| crystal | case | functional | remark | core-level Rh 3d5/2 binding energy (from the Fermi level, calibrated to one measured line) [eV] | core-level Rh 3d5/2 binding-energy shift (relative to the substrate's own line) [eV] |
|---|---|---|---|---|---|
| clean Rh(111) surface | surface Rh atom (bonded to 9 Rh, and to O of the adsorbate; 0.1 Å above the adsorbate-free surface's top heavy atom; one of 4 alike) beside reacted RuO4 (split into O3Ru (on Rh) and O (on Rh)), areal coverage of 1.01 per square nanometer | RPBE ΔSCF on r2SCAN+rVV10 geometries | its lab check passed, but had no case like this; other products may be lower | 307.17 | -0.05 |